[EAM (force field)] Fe2CoAl (F-43m): lowest ω_opt(Γ) (< 0 if imaginary) = 213.3 cm^-1
[HISS] NiSeO3 (Pnma), (100) surface, 11.7 Å film (remark: not the ground state): computed bandgap energy = 4.47 eV